DFT-r2SCAN predicts that a neutral oxygen vacancy (V(O)) in triclinic HfSc₇La₈O₂₄ (P-1) (oxygen-rich environment) has a defect formation energy of 6.43 eV.